## TaNi6Zn in P-6m2, neutral Zn-on-Ni antisite (ZnNi) (site 1 of 2), 24 atoms/cell
r2SCAN results
average nearest-neighbor outward relaxation at the defect site: 0.020 Å
largest displacement magnitude among host-lattice atoms: 0.094 Å

## ScPt9Sn2 in P4/mmm, neutral Pt monovacancy (VPt) (site 4 of 4), 24-atom cell, chemical potentials of the pure elements
PBEsol results
E_form: 1.43 eV

## Ba3Sr2In4 in P-3m1, (10-11) surface, d_slab = 9.2 Å
HSE06 results
computed energy gap: 0.00 eV

## PbSnSe2 in Cmmm, (001) surface, d_slab = 15.1 Å
BEEF-vdW results
computed minimum direct band gap: 0.406 eV

## ordered W0.5Mo0.5S0.5Se1.5 in P2/m
MS1 results
remark: doubtful: it includes the strain energy of another functional's geometry
heat of formation: -0.61 eV/atom

## Mg2Cd4Y3Ag3 in Imm2
LDA results
near-Fermi-level density of states (DOS, window half-width ≈ 0.4 eV): 0.446 states/eV per atom

## GeSiCSn in Pmm2, (010) surface, d_slab = 16.9 Å
HSE06 results
remark: doubtful: it includes the strain energy of another functional's geometry
E_surf: 1.20 J/m²

## ordered Cd0.5Hg0.5S0.25Te0.75 in Pmm2, neutral Te monovacancy (VTe) (site 2 of 3), 32-atom cell, chemical potentials of the pure elements
LDA results
remark: doubtful: it includes the strain energy of another functional's geometry
E_form: 2.01 eV

## Pt2ZnGa2 in P-3m1, Cu substituting for Zn, 1 in 6
PBEsol results
near-Fermi-level density of states (DOS, window half-width ≈ 0.4 eV): 0.323 states/eV per atom

## Co2Pt, (110)-oriented slab, ~7 Å slab cut parallel to {100} of the cubic parent structure, with Rh occupying the outermost Co sites
BEEF-vdW results
computed energy gap: 0.00 eV

## Ru2CoAl3 in P4/mmm
mTASK results
computed energy gap: 0.00 eV

## ScSH in P-6m2, (11-20) surface, d_slab = 8.7 Å
WC results
E_vac − E_VBM: 4.96 eV

## Al8C2S3O5 in P1
r2SCAN results
heat of formation: -1.87 eV/atom

## SnGe4Si7 in Cm
GFN1-xTB (tight binding) results
volume: 23.5 Å^3/atom

## La3RhAg2In3 in P31m, In-site Sn (SnIn), sublattice concentration 1/9
r2SCAN results
ΔE_sub: -0.38 eV

## Cr3Si-type Nb3Rh, Rh-site Sn (SnRh), sublattice concentration 1/8
HSE06 results
ΔE_sub: 1.16 eV

## YRuPO in P4/nmm, neutral Ru-on-Y antisite (RuY), 32 atoms/cell
r2SCAN results
remark: doubtful: the average over energy may be far from the value at the Fermi level itself, and can even change the other way
near-Fermi-level density of states (DOS, window half-width ≈ 0.4 eV): 0.314 states/eV per atom

## GeC in P3m1, Ge-site Sb (SbGe) (site 5 of 5), with 20% antimony
LDA results
net spin magnetization integrated over the cell: 0.992 μB
highest spin magnetic moment among all atomic sites: 0.429 μB

## ordered MgTe0.25Se0.75 in Pm-3m
LDA results
energy at which optical absorption first reaches 10 per micrometre: 3.040 eV
optical reflectance for 589 nm light: 26.67 %
n(589 nm): 3.135
k at 589 nm: 0.031
n(193 nm): 2.125
k at 193 nm: 2.589

## In2GaPSb2 in I-4m2, neutral Ga-on-Sb antisite, 30-atom cell, from the pure elements
r2SCAN+D3(BJ) results
E_form: 1.30 eV

## YbGa2Al2 in I4/mmm, neutral N interstitial, 25-atom cell, from the pure elements
SOGGA results
remark: doubtful: it includes the strain energy of another functional's geometry
E_form: -0.31 eV

## In5N4P in R3m
r2SCAN results
a-axis length: 3.636 Å
cell length c: 45.43 Å
theoretical density: 6.330 g cm⁻³
average nearest-neighbor distance: 2.197 Å
shortest nearest-neighbor distance: 2.146 Å

## Ti5Hf2C2N5 in C2/m, neutral Hf monovacancy (VHf), 42-atom cell, chemical potentials of the pure elements
optB88-vdW results
remark: doubtful: it includes the strain energy of another functional's geometry
E_form: 4.39 eV

## TiAu4 in C2/m, Au-site Pb (PbAu), sublattice concentration 1/24
r2SCAN results
ΔE_sub: 1.96 eV

## ordered Sr0.25Ca0.75ZrO3 in P-42m
r2SCAN results
average electron effective mass: 0.83 mₑ

## TaW2MoAs6 in Cm, neutral Ta-on-As antisite (next to 1 As, 1 Mo, 2 Ta and 1 W), 30-atom cell, from the pure elements
PET-MAD-S 1.6 (machine-learned potential) results
E_form: 1.87 eV

## CaAuIn in Pnma, (100) surface, d_slab = 14.6 Å
PET-OMAD-S (machine-learned potential) results
E_surf: 0.80 J/m²

## NbV2Sn2S10 in P-3m1, Sb substituting for Sn, 1 in 6
HSE06+D3(BJ) results
near-Fermi-level density of states (DOS, window half-width ≈ 0.4 eV): 0.255 states/eV per atom
spin polarization ratio near the Fermi energy: 51.50 %
net spin magnetization integrated over the cell: 7.559 μB
highest spin magnetic moment among all atomic sites: 1.185 μB

## scheelite-type CaMoO4 in I41/a, (001) surface, d_slab = 11.3 Å
PBEsol results
conduction band minimum below the vacuum level: 4.12 eV

## MoPtNi2 in I4/mmm, neutral Pt monovacancy (VPt), 32 atoms/cell
SOGGA results
near-Fermi-level density of states (DOS, window half-width ≈ 0.4 eV): 0.881 states/eV per atom

## A15 Cr, (111) surface, d_slab = 5.5 Å
HSE06 results
computed energy gap: 0.00 eV
experiment: bulk Cr (bcc, Im-3m): band gap = 0 eV (a metal, no gap)

## BaMgTe2O7 in Ama2, Te-site Sb (SbTe) (4-fold site), sublattice concentration 1/12
r2SCAN+D3(BJ)-ATM results
net spin magnetization integrated over the cell: 1 μB
highest spin magnetic moment among all atomic sites: 0.150 μB